DFT results

Calculations on L10 NiFe (under +3.6% shear between [110] and [001]) with DFT-PBEsol yield a net magnetic moment of 1.57 μB per atom. In experiments on unstrained Fe0.5Ni0.5 (alloy, Fm-3m), the saturation moment per atom is 1.56 μB (single crystal, 300 K, disordered, volume magnetization).
Calculations on Fe<sub>4</sub>C [P-43m] with DFT-PBE yield a net magnetic moment of 1.68 μB per atom.
Calculations on Pt4GeV [P-6m2] (-1.2% biaxial strain in the (0001) plane) with DFT (LDA) yield a net magnetic moment of 0.17 μB per atom.
With SCAN, we obtain for CoAg<sub>3</sub> [Pmm2] (+3% strain applied along the [100] axis) a net magnetic moment of 0.47 μB per atom.
With DFT-PBEsol, we obtain for antiperovskite Co<sub>4</sub>N (ferromagnetic) a net magnetic moment of 1.26 μB per atom.
With DFT-r2SCAN, we obtain for CoAg [P6<sub>3</sub>/mmc] (at the lattice parameters of CoPd) a net magnetic moment of 0.91 μB per atom.
With DFT-r2SCAN, we obtain for TiMoN<sub>2</sub> [P3m1] a net magnetic moment of 0.10 μB per atom.
With DFT-PBEsol, we obtain for La<sub>2</sub>CoAlO<sub>6</sub> [P4/mmm] a net magnetic moment of 0.11 μB per atom.
Calculations on Ba2CaOsO6 [Fm-3m] with DFT-PBEsol (remark: not the ground state) yield a net magnetic moment of 0.17 μB per atom.
With DFT-PBE, we obtain for MoFeCo [Cmcm] a net magnetic moment of 0.56 μB per atom.
Calculations on a free-standing 2D crystal of PtTaVS<sub>6</sub> with DFT-r2SCAN yield a net magnetic moment of 0.22 μB per atom.
With DFT (LDA), we obtain for Fe [Im-3m] (bcc starting configuration) a net magnetic moment of 1.95 μB per atom. Experiment gives it a saturation moment per atom of 2.2 μB (bcc).
With DFT-PBEsol, we obtain for cubic perovskite CaRuO<sub>3</sub> a net magnetic moment of 0.30 μB per atom.
With PBE+U, we obtain for Li3Mn6O13 [C2/m] a net magnetic moment of 0.86 μB per atom.
Calculations on Li6VCr2F18 [P-3m1] with PBE+U yield a net magnetic moment of 0.18 μB per atom.
With WC, we obtain for MgCdCu2O4 [Pm] (Pm order with 62% unlike pairs) a net magnetic moment of 0.00 μB per atom.
With HSEsol, we obtain for CsRbMnHgF<sub>6</sub> [P4<sub>2</sub>/mmc] a net magnetic moment of 0.50 μB per atom.
Calculations on α-Co with DFT-r2SCAN yield a net magnetic moment of 1.80 μB per atom. In experiments on it, the saturation moment per atom is 1.7 μB (bulk).
With DFT-r2SCAN, we obtain for SmOs<sub>3</sub>Pb<sub>2</sub> [P6/mmm] (pressure: 3 GPa) a net magnetic moment of 1.07 μB per atom.
With DFT-PBEsol, we obtain for Pb<sub>2</sub>FeTaO<sub>6</sub> [P4/mmm] (under +3.6% shear between [110] and [001]) (remark: not the ground state) a net magnetic moment of 0.38 μB per atom.
Calculations on TiCo<sub>6</sub>Si<sub>6</sub> [P6/mmm] with DFT (LDA) yield a net magnetic moment of 0.00 μB per atom.
With DFT-PBEsol, we obtain for VCuO<sub>2</sub> [P6<sub>3</sub>/mmc] (pressure: 3 GPa) a net magnetic moment of 0.49 μB per atom.
With DFT-PBEsol, we obtain for Sc<sub>2</sub>BiFeO<sub>6</sub> [R3] ((11-20) biaxial strain, ε = +3%) a net magnetic moment of 0.50 μB per atom.
With TASK, we obtain for CdCl2-type NiCl<sub>2</sub> [R-3m] a net magnetic moment of 0.67 μB per atom.
Calculations on LiAgFeNi<sub>3</sub>O<sub>8</sub> [R3m] with DFT-r2SCAN yield a net magnetic moment of 0.21 μB per atom.
With DFT-r2SCAN, we obtain for CoZnTe<sub>2</sub> [P-4m2] (ε<sub>biax</sub> = +3% in the (001) plane, all other strains zero) a net magnetic moment of 0.00 μB per atom.
With DFT-HSE06, we obtain for MnGeTe2 [Pmmm] a net magnetic moment of 0.00 μB per atom.
With DFT-r2SCAN, we obtain for TmNiSb [F-43m] a net magnetic moment of 0.62 μB per atom.
With DFT (LDA), we obtain for Sr2RuSnO6 [No. 12] (sheared by +1.5% between the [010] and [001] axes) a net magnetic moment of 0.20 μB per atom.
With DFT-PBEsol, we obtain for Co<sub>5</sub>Pd<sub>2</sub> [C2/m] ((100) biaxial strain, ε = +3%) a net magnetic moment of 1.32 μB per atom.
Calculations on In1 Nd1 Sr2 [Fm-3m] with WC yield a net magnetic moment of 1.15 μB per atom.
Calculations on KLaNbRuO6 [F-43m] (+1.5% uniaxial strain along [111]) with DFT-PBEsol (remark: doubtful) yield a net magnetic moment of 0.08 μB per atom.